DFT results

With DFT (r2SCAN), we obtain for N substituting for O (5-fold site) in CaMnO3 (Pnma) (8.33% N) (remark: not the ground state) a total spin magnetic moment of the cell of 11 μB and a maximum local spin moment of 2.810 μB.
Calculations on Bi at the S position (Bi_S) (next to 3 Cd and 1 Zn) in ordered Cd0.5Zn0.5S (P3m1) (substituted fraction x = 1/18) with DFT (PBE) (remark: doubtful: the moment doesn't fit the electron count, so bands are partly filled on this k-mesh) yield a total spin magnetic moment of the cell of 0.822 μB and a maximum local spin moment of 0.363 μB.
Calculations on a neutral Se vacancy in a sheet of SnSe2 (36-atom cell) with DFT (PBEsol) (remark: doubtful) yield a total spin magnetic moment of the cell of 0.385 μB and a maximum local spin moment of 0.012 μB.
With rev-vdW-DF2, we obtain for Te at the Br position (Te_Br) in Na4PBr (R-3m) (substituted fraction x = 1/4) (remark: doubtful) a total spin magnetic moment of the cell of 0.002 μB and a maximum local spin moment of 0.001 μB.
Calculations on a neutral Sb vacancy (V_Sb) (site 2 of 2) in CsSb2S4 (P-1) (periodic cell with 28 atoms) with DFT (PBE) yield a total spin magnetic moment of the cell of 1 μB and a maximum local spin moment of 0.135 μB.
With DFT (PBEsol), we obtain for a neutral Mg-on-Si antisite defect (Mg_Si) in magnesium metasilicate (R32) (periodic cell with 40 atoms) a total spin magnetic moment of the cell of 1.999 μB and a maximum local spin moment of 0.263 μB.
Calculations on a neutral O vacancy (Vac_O) (site 6 of 6) in V4AgLuO12 (P-1) (periodic cell with 36 atoms) with PBE+U yield a total spin magnetic moment of the cell of 2 μB and a maximum local spin moment of 1.869 μB.
Calculations on Ta substituting for Zr (site 1 of 2) in Zr2GeSiO8 (I-4) (1 in 4) with DFT-LDA yield a total spin magnetic moment of the cell of 1 μB and a maximum local spin moment of 0.663 μB.